DFT results

crystal & space group & case & functional & electronic DOS in a window of about ±0.2 eV centered on the Fermi energy [states/eV per atom] \\
\hline
PdNiB2 & Pmn2_1, #31 & - & GGA-PBEsol & 0.380 \\
GaAlNAs & P3m1, #156 & with the lattice vectors of GaAlNP & GGA-PBE & 0.132 \\